monoclinic SrBiO₂Cl (#11), (010)-oriented surface, 6.3 Å thick film
functional: TM
ionization potential: 5.19 eV

orthorhombic strontium gold phosphide (SrAuP) (#47), neutral point defect Au_P, 24 atoms/cell
functional: PBEsol
near-Fermi-level density of states (DOS, window half-width ≈ 0.4 eV): 0.287 states/eV per atom